r2SCAN run on Sc4AgZnAl2 intermetallic in #166 finished: bulk resistivity times mean free path along the axis where the product is largest = 18.2 ×10⁻¹⁶ Ω m²
r2SCAN run on Ti8Ta2Rh intermetallic in #12 finished: bulk resistivity times mean free path along the axis where the product is largest = 20.2 ×10⁻¹⁶ Ω m²
r2SCAN run on Ba2Zn4SnSi3 in P4mm finished: bulk resistivity times mean free path along the axis where the product is largest = 60.1 ×10⁻¹⁶ Ω m²
r2SCAN run on cobalt chromium telluride (CoCr2Te4) in #12 finished: bulk resistivity times mean free path along the axis where the product is largest = 55.1 ×10⁻¹⁶ Ω m², current spin polarization = 65 %
r2SCAN run on calcium copper aluminum oxide (Ca2CuAlO5) in #46 finished: bulk resistivity times mean free path along the axis where the product is largest = 817 ×10⁻¹⁶ Ω m²
r2SCAN run on ScZr2NiAg2Al3 in #38 finished: bulk resistivity times mean free path along the axis where the product is largest = 32.1 ×10⁻¹⁶ Ω m²
r2SCAN run on Fe3Ni2Ir intermetallic in #65 finished: bulk resistivity times mean free path along the axis where the product is largest = 52.5 ×10⁻¹⁶ Ω m²
r2SCAN run on copper zinc gallium sulfide (Cu2ZnGaS4) in #121 finished: bulk resistivity times mean free path along the axis where the product is largest = 24.7 ×10⁻¹⁶ Ω m²